Simulation summary

We ran DFT-PBE on the (0001) surface plane of TaGe2 (tantalum digermanide) in #180 (6.8 Å film) and found that its E_vac − EF is 4.3 eV.
When a (001)-oriented film of NiGe (nickel monogermanide) (about 12 Å thick, with Al for the outermost Ge) is calculated with DFT (LDA), the E_vac − EF is 4.2 eV.
We ran DFT-PBE on the (11-20) LiNiOS surface in #160 (6.1 Å film) and found that its E_vac − EF is 4.7 eV.
When the (001) surface plane of Co2C (dicobalt carbide) in #58 (7.1 Å film) is calculated with DFT (LDA), the E_vac − EF is 5.5 eV.
We ran DFT-r2SCAN on the (001) bcc indium metal surface (9.3 Å film) and found that its E_vac − EF is 4.0 eV. As measured, In (I4/mmm) has a work function of 4.09 eV (polycrystal, photoelectric effect).
We ran DFT-PBEsol on the (11-20) CSi3 surface in #160 (10.0 Å film) and found that its E_vac − EF is 4.7 eV.
When the (111) surface plane of Mo (molybdenum) (9.9 Å film) is calculated with DFT-PBEsol, the E_vac − EF is 4.1 eV. Experiment gives the (111) surface of Mo (Im-3m) a work function of 4.36 eV (bcc, single crystal, (111) face).
We ran PW91 on the (110) InLiO surface in #123 (6.4 Å film) and found that its E_vac − EF is 3.9 eV.
We ran vdW-DF2 on a nanosheet of PdS3Se3Ta2 in #8 (2 layers) (remark: doubtful) and found that its E_vac − EF is 5.7 eV.
When a (100) film of MoSi2 (about 8 Å thick) is calculated with DFT-PBE, the E_vac − EF is 4.8 eV.
We ran DFT-PBE on the (110) GeSiW surface in #107 (11.6 Å film) and found that its E_vac − EF is 4.3 eV.
We ran DFT-PBEsol on a (100) film of NiSi (about 10 Å thick, with Ge for the outermost Si) and found that its E_vac − EF is 4.7 eV.
We ran optB86b-vdW on the (10-10) Al3Cu2Ni surface in #164 (3.6 Å film) and found that its E_vac − EF is 4.3 eV.
We ran DFT-PBEsol on the (110) AuGaLi surface in #216 (19.1 Å film) and found that its E_vac − EF is 3.5 eV.
We ran DFT-PBEsol on a sheet of W6PS5Se6 (middle pair) (remark: doubtful) and found that its E_vac − EF is 5.1 eV.
We ran DFT (LDA) on the (010) Bi2NbTa surface in #44 (5.8 Å film) and found that its E_vac − EF is 4.3 eV.
When a nanosheet of FeNbSe4 in #8 (3 layers) is calculated with PBE+D3(BJ) (remark: doubtful), the E_vac − EF is 4.7 eV.
When the (11-20) FeNi4Pt2 surface in #166 (4.0 Å film) is calculated with DFT-PBE, the E_vac − EF is 4.8 eV.
When the (100) AlCu surface in #12 (11.3 Å film) is calculated with DFT-r2SCAN, the E_vac − EF is 4.7 eV.
We ran DFT-PBE on the (100) IrPtSi2 surface in #31 (7.1 Å film) and found that its E_vac − EF is 4.9 eV.
When the (010) surface plane of WP2 (tungsten diphosphide) in #36 (5.6 Å film) is calculated with DFT-PBEsol, the E_vac − EF is 5.1 eV.
When a substitutional bromine impurity at the sulfur site (BrS) in a sheet of HfS2Se2Ti (under -1.6% of biaxial strain in its plane, 12.5% Br) is calculated with DFT-PBEsol (remark: doubtful), the E_vac − EF is 5.3 eV.
When the (010) GeNi2Si surface in #31 (5.2 Å film) is calculated with DFT-PBEsol, the E_vac − EF is 4.7 eV.
We ran DFT-PBEsol on the (110) surface of B2 MgAu in Pm-3m (4.6 Å film) and found that its E_vac − EF is 4.0 eV.